Computed values

triclinic Bi6 O12 Ru1 (P-1), (1-10) surface plane / DFT (r2SCAN) / E_surf 0.3 J m⁻²
rhombohedral caesium cyanide (R3m), (12-32) surface plane / DFT (r2SCAN) / E_surf 0.2 J m⁻²
tetragonal ordered Zr0.25Ti0.75MnFe (P-4m2), (100) surface plane / DFT (r2SCAN) / E_surf 2.2 J m⁻²
orthorhombic Fe1 Ge1 Ni1 (Cmcm), (100) surface plane / DFT (r2SCAN) / E_surf 1.4 J m⁻²
CaMnO3 (Pnma), (100) surface / r2SCAN+U / E_surf 1.4 J m⁻²
β-LiAsSe2, (110) surface plane / r2SCAN+rVV10 / E_surf 0.3 J m⁻²
tetragonal Cr3 Mn2 (I4/mmm), (001) surface plane / r2SCAN+rVV10 / E_surf 1.7 J m⁻²
cubic Cu4 Mg1 Zr1 (F-43m), (111) surface plane / DFT (r2SCAN) / E_surf 1.7 J m⁻²
monoclinic Bi1 Cs3 Hg2 Sn1 (P21/m), (10-2) surface plane / DFT (r2SCAN) / E_surf 0.1 J m⁻²
tetragonal Al1 Cr1 Ga2 Ru4 (P4/mmm), (001) surface plane / DFT (r2SCAN) / E_surf 2.6 J m⁻²
orthorhombic Bi3 Fr5 Pt1 Sr3 (Pmn21), (021) surface plane / r2SCAN+rVV10 (remark: may be polar) / E_surf 0.3 J m⁻²
orthorhombic Mg3 Mo1 N4 (Pmn21), (010) surface plane / DFT (r2SCAN) / E_surf 1.2 J m⁻²